Simulation summary

Compound  Symmetry  Method  Volume per atom [Å³/atom]
W-Pt compound WPt2  Immm, orthorhombic  LAK  15.5